Simulation summary

| crystal | space group | theory | result | measured |
|---|---|---|---|---|
| Na$_2$MnS$_2$O$_8$ | C2/c | r2SCAN+U | density ρ 3.07 g/cm³; decomposition energy ΔE$_d$ (compound minus competing phases) 1 meV/atom | - |
| Mo$_3$RbS$_3$ | P6$_3$/m | r2SCAN+rVV10 | density ρ 5.10 g/cm³; decomposition energy ΔE$_d$ (compound minus competing phases) -45 meV/atom; cohesive energy 4.96 eV atom⁻¹ | - |
| half-Heusler SnPtTi | - | r2SCAN+rVV10 | density ρ 10.22 g/cm³; decomposition energy ΔE$_d$ (compound minus competing phases) -245 meV/atom; cohesive energy 5.73 eV atom⁻¹ | - |
| Y$_2$Ge$_2$O$_7$ | P-1 | r2SCAN | density ρ 5.12 g/cm³; decomposition energy ΔE$_d$ (compound minus competing phases) 66 meV/atom; cohesive energy 6.05 eV atom⁻¹ | - |
| AlMoHf | Amm2 | r2SCAN | density ρ 9.53 g/cm³; decomposition energy ΔE$_d$ (compound minus competing phases) 11 meV/atom; cohesive energy 5.55 eV atom⁻¹; DOS at E$_F$ 0.77 per eV per atom | - |
| BiNbTi$_2$ | P4$_2$/mmc | r2SCAN | density ρ 8.74 g/cm³; decomposition energy ΔE$_d$ (compound minus competing phases) 77 meV/atom; cohesive energy 4.63 eV atom⁻¹; DOS at E$_F$ 0.75 per eV per atom | - |
| Mn$_3$As$_2$O$_8$ | P2$_1$/c | r2SCAN+U | density ρ 4.32 g/cm³; decomposition energy ΔE$_d$ (compound minus competing phases) -17 meV/atom | - |
| cubic AlAs | - | r2SCAN | density ρ 3.70 g/cm³; decomposition energy ΔE$_d$ (compound minus competing phases) -626 meV/atom; cohesive energy 3.86 eV atom⁻¹ | density = 3.73 g/cm³ (300 K), cohesive energy = 178 kcal/mol (four-coordinate structure) |
| Ti$_4$Sr$_3$BaO$_{12}$ | I4mm | HSE06 | density ρ 5.38 g/cm³; decomposition energy ΔE$_d$ (compound minus competing phases) 5 meV/atom | - |
| Ca3Sb2O | Cmcm | r2SCAN+rVV10 | density ρ 4.20 g/cm³; decomposition energy ΔE$_d$ (compound minus competing phases) 64 meV/atom; cohesive energy 4.28 eV atom⁻¹; DOS at E$_F$ 0.13 per eV per atom | - |
| PtMnNd$_2$O$_6$ | P2$_1$/c | r2SCAN+U | density ρ 8.35 g/cm³ | - |
| Ga$_2$Mn$_6$C | Fm-3m | r2SCAN | density ρ 6.80 g/cm³; decomposition energy ΔE$_d$ (compound minus competing phases) 6 meV/atom; cohesive energy 3.79 eV atom⁻¹; DOS at E$_F$ 0.29 per eV per atom | - |